DFT results

Formula; Case; Method; Remark; Result
melt-quenched amorphous InGaZnO₄ (quench rate 3 K/ps); Zn atom (bonded to 5 O at 1.95 to 2.38 Å), defect-free, quenched sample 2; r2SCAN; "such values missed their lab check; a learned potential made the glass"; "quadrupole coupling C_Q of ⁶⁷Zn -26.0 MHz; field-gradient asymmetry η 0.32"
amorphous In-Ga-Zn oxide (In:Ga:Zn = 1:3:6); "Zn atom (bonded to 4 O; 2.05 Å from the defect) at an O vacancy holding one H (charge -1; as H on metal; the missing O was bonded to 2 Ga and 2 Zn; nearest metals Ga at 1.3 Å, Zn at 1.8 Å, Zn at 2.0 Å, Zn at 3.1 Å and Ga at 3.6 Å)"; HSE06 on r²SCAN geometries; "such values missed their lab check; a learned potential made the glass; metals trap two of the electrons, and in HSE06 such forms are almost never as stable as charge +1; includes a lasting rearrangement of the glass; the sign means little, as η is near 1"; quadrupole coupling C_Q of ⁶⁷Zn 19.8 MHz